Simulation summary

With r2SCAN+rVV10, we obtain for one Nb atom on free-standing graphene with a six-atom hole (one ring) (where it lands) a Bader charge of Nb of 1.62 e and a shortest Nb-C distance of 2.21 Å.
With ωB97M-V/SMD//B3LYP-D4, we obtain for the second transition state in the aqueous cleavage of the Si-N bond of Si(NH2)3-N(SiH3)2 (a cluster model of silicon nitride) by water (helped by H2PO4⁻) (3 further explicit waters, etchant at 1 mol/L, associative path; at this point: H transfer) a Si-N Wiberg bond order (bond to the leaving group) of 0.65, an intrinsic atomic orbital charge on the central Si of 1.70 e and an intrinsic atomic orbital charge on the leaving N of -1.33 e.